optB88-vdW gives TaMo2C [P63/mmc] (remark: doubtful: it includes the strain energy of another functional's geometry) an energy of formation of -0.03 eV per atom.
r2SCAN+SOC gives the (110) surface of SnGe3 [Pmm2] (slab thickness 10.6 Å, H-passivated) an ionization potential of 4.61 eV.
MACE-MPA-0 (machine-learned potential) predicts that the (100) surface of Tc2P3 [C2/m] (10.2 Å thick film) has a surface energy of 0.99 J/m².
DFT (r2SCAN) predicts that the H_i (q = 0) defect in Sr3PbTe4 [Pmmm] (32-atom simulation cell) has a net spin moment of the cell of 1 μB and a largest spin moment on one atom of 0.348 μB.